Computed values

When substitutional Fe on the In site in In1 P1 is calculated with r2SCAN+rVV10 with HSE06 band edges (remark: this method missed its lab check on levels), the zero phonon line (hole capture at charge -1) is 0.92 eV, the relaxation energy (hole capture at charge -1) is 0.11 eV and the emission width at 300 K (hole capture at charge -1) is 0.18 eV.
When a Ti interstitial defect in 2H-WSe₂ is calculated with r2SCAN+rVV10 with HSE06 band edges (remark: a lower state may be missing), the zero phonon line (hole capture at charge +1) is 0.90 eV, the relaxation energy (hole capture at charge +1) is 0.05 eV and the emission width at 300 K (hole capture at charge +1) is 0.13 eV.
We ran r2SCAN with HSE06 band edges on I on Si's site in diamond cubic Si [Fd-3m] and found that its zero phonon line (electron capture at charge +2) is 0.74 eV, its relaxation energy (electron capture at charge +2) is 0.03 eV and its emission width at 300 K (electron capture at charge +2) is 0.10 eV.
When substitutional Cd on the Si site in 4H-SiC (on the 2b site with 4 C neighbours at a mean 1.89 Å) is calculated with HSE06, the zero phonon line (electron capture at charge -1) is 1.74 eV, the relaxation energy (electron capture at charge -1) is 0.34 eV, the mean phonon energy (electron capture at charge -1) is 83 meV, the lower bound on the Huang Rhys factor (electron capture at charge -1) is 4.1, the classical barrier to nonradiative capture (electron capture at charge -1) is 1.43 eV and the emission peak if radiative (electron capture at charge -1) is 1.40 eV.
We ran r2SCAN+rVV10 with HSE06 band edges on substitutional O on the P site in ordered InAs₀.₂₅P₀.₇₅ [P4̄3m] (an ordered alloy) (remark: a charge may not be stable; this method missed its lab check on levels) and found that its zero phonon line (hole capture at charge 0) is 0.94 eV, its relaxation energy (hole capture at charge 0) is 0.14 eV, its mean phonon energy (hole capture at charge 0) is 26 meV, its lower bound on the Huang Rhys factor (hole capture at charge 0) is 5.4, its classical barrier to nonradiative capture (hole capture at charge 0) is 1.12 eV and its emission width at 300 K (hole capture at charge 0) is 0.21 eV.
When substitutional vanadium on the Ge site in ordered Ge₀.₂₅Si₀.₇₅ [P4̄m2] (an ordered alloy) is calculated with r2SCAN with HSE06 band edges (remark: this method missed its lab check on levels), the zero phonon line (electron capture at charge 0) is 0.71 eV, the relaxation energy (electron capture at charge 0) is 0.06 eV and the emission width at 300 K (electron capture at charge 0) is 0.13 eV.
When substitutional Re on the Si site in beta-Si₃N₄ [P6₃/m] is calculated with HSE06, the zero phonon line (hole capture at charge -1) is 3.47 eV, the relaxation energy (hole capture at charge -1) is 0.65 eV, the mean phonon energy (hole capture at charge -1) is 97 meV, the lower bound on the Huang Rhys factor (hole capture at charge -1) is 6.7, the classical barrier to nonradiative capture (hole capture at charge -1) is 3.08 eV and the emission peak if radiative (hole capture at charge -1) is 2.82 eV.
We ran DD-RSH-CAM on substitutional vanadium on the Ga site in Ga1 P1 (remark: this method missed its lab check on levels) and found that its zero phonon line (hole capture at charge -1) is 1.62 eV, its relaxation energy (hole capture at charge -1) is 0.23 eV, its mean phonon energy (hole capture at charge -1) is 31 meV, its lower bound on the Huang Rhys factor (hole capture at charge -1) is 7.4, its classical barrier to nonradiative capture (hole capture at charge -1) is 2.12 eV and its emission peak if radiative (hole capture at charge -1) is 1.39 eV.
When substitutional Pd on the Si site in zincblende Ge₀.₅Si₀.₅ is calculated with HSE06, the zero phonon line (hole capture at charge -1) is 0.76 eV.
When substitutional N in diamond (C) is calculated with r2SCAN with HSE06 band edges (remark: this method missed its lab check on levels), the zero phonon line (hole capture at charge 0) is 3.37 eV, the relaxation energy (hole capture at charge 0) is 1.12 eV, the mean phonon energy (hole capture at charge 0) is 75 meV, the lower bound on the Huang Rhys factor (hole capture at charge 0) is 15.0, the classical barrier to nonradiative capture (hole capture at charge 0) is 1.12 eV and the emission width at 300 K (hole capture at charge 0) is 0.72 eV.
When interstitial Ni in monoclinic HfO2 [P21/c] is calculated with HSE06 (remark: a lower state may be missing; this method missed its lab check on levels), the zero phonon line (electron capture at charge +2) is 2.99 eV, the relaxation energy (electron capture at charge +2) is 1.40 eV, the mean phonon energy (electron capture at charge +2) is 73 meV, the lower bound on the Huang Rhys factor (electron capture at charge +2) is 19.2, the classical barrier to nonradiative capture (electron capture at charge +2) is 0.45 eV and the emission peak if radiative (electron capture at charge +2) is 1.59 eV.
When Mo on Ce's site in ceria (CeO2) [Fm-3m] is calculated with HSE06, the zero phonon line (hole capture at charge +1) is 3.05 eV, the relaxation energy (hole capture at charge +1) is 0.88 eV, the mean phonon energy (hole capture at charge +1) is 63 meV, the lower bound on the Huang Rhys factor (hole capture at charge +1) is 14.0, the classical barrier to nonradiative capture (hole capture at charge +1) is 1.34 eV and the emission peak if radiative (hole capture at charge +1) is 2.17 eV.
We ran r2SCAN with HSE06 band edges on substitutional Mg on the Sn site in tetragonal rutile SnO₂ and found that its zero phonon line (hole capture at charge -2) is 1.57 eV, its relaxation energy (hole capture at charge -2) is 0.31 eV, its mean phonon energy (hole capture at charge -2) is 53 meV, its lower bound on the Huang Rhys factor (hole capture at charge -2) is 5.8, its classical barrier to nonradiative capture (hole capture at charge -2) is 1.27 eV and its emission width at 300 K (hole capture at charge -2) is 0.34 eV.
We ran r2SCAN+rVV10 with HSE06 band edges on substitutional Na on the As site in α-As₂Se₃ (on the 4e site with 3 Se neighbours at a mean 2.42 Å) and found that its zero phonon line (hole capture at charge -2) is 1.01 eV, its relaxation energy (hole capture at charge -2) is 0.18 eV, its mean phonon energy (hole capture at charge -2) is 17 meV, its lower bound on the Huang Rhys factor (hole capture at charge -2) is 10.6, its classical barrier to nonradiative capture (hole capture at charge -2) is 0.93 eV and its emission width at 300 K (hole capture at charge -2) is 0.23 eV.
When substitutional Cu on the Ti site in tetragonal PbTiO₃ is calculated with r2SCAN with HSE06 band edges (remark: this method missed its lab check on levels), the zero phonon line (hole capture at charge -3) is 2.08 eV, the relaxation energy (hole capture at charge -3) is 0.85 eV, the mean phonon energy (hole capture at charge -3) is 53 meV, the lower bound on the Huang Rhys factor (hole capture at charge -3) is 16.1, the classical barrier to nonradiative capture (hole capture at charge -3) is 0.45 eV and the emission width at 300 K (hole capture at charge -3) is 0.57 eV.
When a Mn interstitial defect in h-BN [P6₃/mmc] is calculated with r2SCAN+rVV10 with HSE06 band edges (remark: a lower state may be missing), the zero phonon line (hole capture at charge 0) is 3.30 eV, the relaxation energy (hole capture at charge 0) is 0.55 eV, the mean phonon energy (hole capture at charge 0) is 105 meV, the lower bound on the Huang Rhys factor (hole capture at charge 0) is 5.3, the classical barrier to nonradiative capture (hole capture at charge 0) is 3.42 eV and the emission width at 300 K (hole capture at charge 0) is 0.58 eV.
When Nb on Al's site in zinc-blende AlAs [F-43m] is calculated with r2SCAN with HSE06 band edges, the zero phonon line (electron capture at charge +1) is 1.30 eV, the relaxation energy (electron capture at charge +1) is 0.15 eV, the mean phonon energy (electron capture at charge +1) is 40 meV, the lower bound on the Huang Rhys factor (electron capture at charge +1) is 3.8, the classical barrier to nonradiative capture (electron capture at charge +1) is 2.18 eV and the emission width at 300 K (electron capture at charge +1) is 0.23 eV.
When La on Al's site in GaAl7N8 [Cm] (an ordered alloy, on the 2a site with 4 N neighbours at a mean 1.90 Å) is calculated with DD-RSH-CAM, the zero phonon line (electron capture at charge +1) is 4.79 eV, the relaxation energy (electron capture at charge +1) is 0.79 eV, the mean phonon energy (electron capture at charge +1) is 69 meV, the lower bound on the Huang Rhys factor (electron capture at charge +1) is 11.4, the classical barrier to nonradiative capture (electron capture at charge +1) is 5.09 eV and the emission peak if radiative (electron capture at charge +1) is 4.01 eV.
When substitutional Re on the In site in Ga1 In1 O4 Zn1 [R3m] is calculated with HSE06, the zero phonon line (electron capture at charge +2) is 1.55 eV, the relaxation energy (electron capture at charge +2) is 0.94 eV, the mean phonon energy (electron capture at charge +2) is 73 meV, the lower bound on the Huang Rhys factor (electron capture at charge +2) is 12.8 and the classical barrier to nonradiative capture (electron capture at charge +2) is 0.10 eV.
When an Al interstitial defect in zircon-type HfSiO₄ is calculated with r2SCAN with HSE06 band edges (remark: a lower state may be missing; the guest may have taken a host atom's site; the carriers may be the host's own; a charge may not be stable), the zero phonon line (hole capture at charge -3) is 6.12 eV, the relaxation energy (hole capture at charge -3) is 1.49 eV, the mean phonon energy (hole capture at charge -3) is 53 meV, the lower bound on the Huang Rhys factor (hole capture at charge -3) is 28.3, the classical barrier to nonradiative capture (hole capture at charge -3) is 3.57 eV and the emission width at 300 K (hole capture at charge -3) is 0.75 eV.
When substitutional Rh on the Ga site in As1 Ga1 is calculated with r2SCAN with HSE06 band edges, the zero phonon line (hole capture at charge -1) is 0.87 eV.
When substitutional As on the W site in O3 W1 [P2₁/c] is calculated with DD-RSH-CAM (remark: this method missed its lab check on levels), the zero phonon line (hole capture at charge -1) is 1.95 eV, the relaxation energy (hole capture at charge -1) is 1.76 eV, the mean phonon energy (hole capture at charge -1) is 49 meV, the lower bound on the Huang Rhys factor (hole capture at charge -1) is 36.0 and the classical barrier to nonradiative capture (hole capture at charge -1) is 0.00 eV.
We ran HSE06 on substitutional Zr on the Al site in Y₃Al₅O₁₂ garnet (on the 16a site with 6 O neighbours at a mean 1.92 Å) (remark: a lower state may be missing; a charge may not be stable; this method missed its lab check on levels) and found that its zero phonon line (hole capture at charge 0) is 5.85 eV, its relaxation energy (hole capture at charge 0) is 1.20 eV, its mean phonon energy (hole capture at charge 0) is 64 meV, its lower bound on the Huang Rhys factor (hole capture at charge 0) is 18.9, its classical barrier to nonradiative capture (hole capture at charge 0) is 4.50 eV and its emission peak if radiative (hole capture at charge 0) is 4.65 eV.
We ran DD-RSH-CAM on Pt on Si's site in α-quartz SiO2 [P3221] and found that its zero phonon line (electron capture at charge 0) is 5.74 eV, its relaxation energy (electron capture at charge 0) is 1.28 eV, its mean phonon energy (electron capture at charge 0) is 101 meV, its lower bound on the Huang Rhys factor (electron capture at charge 0) is 12.6, its classical barrier to nonradiative capture (electron capture at charge 0) is 3.90 eV and its emission peak if radiative (electron capture at charge 0) is 4.46 eV.
We ran r2SCAN with HSE06 band edges + a polaron self-interaction correction on substitutional Cd on the Zr site in monoclinic ZrO₂ [P2₁/c] (remark: a charge may not be stable) and found that its zero phonon line (electron capture at charge -1) is 4.02 eV, its relaxation energy (electron capture at charge -1) is 1.01 eV, its mean phonon energy (electron capture at charge -1) is 53 meV, its lower bound on the Huang Rhys factor (electron capture at charge -1) is 18.9, its classical barrier to nonradiative capture (electron capture at charge -1) is 2.26 eV and its emission width at 300 K (electron capture at charge -1) is 0.62 eV.
When substitutional S on the F site in fluorite CaF₂ is calculated with HSE06 (remark: not checked against measurements), the zero phonon line (hole capture at charge -1) is 4.78 eV, the relaxation energy (hole capture at charge -1) is 1.46 eV, the mean phonon energy (hole capture at charge -1) is 47 meV, the lower bound on the Huang Rhys factor (hole capture at charge -1) is 31.3, the classical barrier to nonradiative capture (hole capture at charge -1) is 1.89 eV and the emission peak if radiative (hole capture at charge -1) is 3.32 eV.
We ran HSE06 on substitutional In on the Ge site in rutile GeO₂ (remark: not checked against measurements) and found that its zero phonon line (electron capture at charge 0) is 3.58 eV, its relaxation energy (electron capture at charge 0) is 1.23 eV, its mean phonon energy (electron capture at charge 0) is 62 meV, its lower bound on the Huang Rhys factor (electron capture at charge 0) is 19.7, its classical barrier to nonradiative capture (electron capture at charge 0) is 1.13 eV and its emission peak if radiative (electron capture at charge 0) is 2.35 eV.
When substitutional P on the O site in bromellite (BeO) is calculated with HSE06 (remark: not checked against measurements), the zero phonon line (electron capture at charge 0) is 5.23 eV, the relaxation energy (electron capture at charge 0) is 1.16 eV, the mean phonon energy (electron capture at charge 0) is 111 meV, the lower bound on the Huang Rhys factor (electron capture at charge 0) is 10.5, the classical barrier to nonradiative capture (electron capture at charge 0) is 3.57 eV and the emission peak if radiative (electron capture at charge 0) is 4.07 eV.
We ran r2SCAN+rVV10 with HSE06 band edges on interstitial Co in GeAsSe [Pnna] (remark: a lower state may be missing; a charge may not be stable) and found that its zero phonon line (hole capture at charge 0) is 1.62 eV, its relaxation energy (hole capture at charge 0) is 0.98 eV and its emission width at 300 K (hole capture at charge 0) is 0.53 eV.
When Zr on Sc's site in ScAl7N8 [Cm] (an ordered alloy) is calculated with HSE06 (remark: this method missed its lab check on levels), the zero phonon line (hole capture at charge 0) is 4.80 eV, the relaxation energy (hole capture at charge 0) is 0.81 eV, the mean phonon energy (hole capture at charge 0) is 79 meV, the lower bound on the Huang Rhys factor (hole capture at charge 0) is 10.2, the classical barrier to nonradiative capture (hole capture at charge 0) is 4.94 eV and the emission peak if radiative (hole capture at charge 0) is 4.00 eV.
When a Mo interstitial defect in B4 C1 [Cm] is calculated with DD-RSH-CAM (remark: a lower state may be missing; this method missed its lab check on levels), the zero phonon line (electron capture at charge +1) is 2.48 eV, the relaxation energy (electron capture at charge +1) is 0.15 eV, the mean phonon energy (electron capture at charge +1) is 90 meV, the lower bound on the Huang Rhys factor (electron capture at charge +1) is 1.6, the classical barrier to nonradiative capture (electron capture at charge +1) is 9.38 eV and the emission peak if radiative (electron capture at charge +1) is 2.33 eV.
When As on Pb's site in Pb2ZrTiO6 [R3m] (on the 3a site with 9 O neighbours at a mean 2.77 Å) is calculated with DD-RSH-CAM (remark: this method missed its lab check on levels), the zero phonon line (hole capture at charge 0) is 3.24 eV, the relaxation energy (hole capture at charge 0) is 0.84 eV, the mean phonon energy (hole capture at charge 0) is 81 meV, the lower bound on the Huang Rhys factor (hole capture at charge 0) is 10.3, the classical barrier to nonradiative capture (hole capture at charge 0) is 1.73 eV and the emission peak if radiative (hole capture at charge 0) is 2.40 eV.